{"formula": "bare RuAl(110) surface", "case": "surface Ru atom (bonded to H, 6 Al and 4 Ru, and to C and Ga of the adsorbate; 0.2 Å above the adsorbate-free surface's top heavy atom) beside intact adsorbed GaEt3, coverage 1.00 × 10¹⁴ cm⁻²", "xc": "RPBE ΔSCF on r2SCAN+rVV10 geometries", "remark": "its lab check passed, but had no case like this; partly dissociated, with a bond stretched by over 18%; at best metastable, as a reacted form is lower", "ΔEB(Ru 3d5/2) relative to the substrate line [eV]": 0.11}